First-principles data

rev-vdW-DF2 gives MgIn₂Te₄ (R3̄m) an atomic volume of 34.6 A^3/atom. r2SCAN gives Cu₄Zn (I4/m) an average energy of a set of vacancies of 1.05 eV. r2SCAN+rVV10 gives Zr₃AlO (Pm3̄m) a shear modulus G of 7 GPa and an E-modulus of 21 GPa. r2SCAN gives AgBi₅Nb₄O₁₈ (Cm) an atomic volume of 13.7 A^3/atom.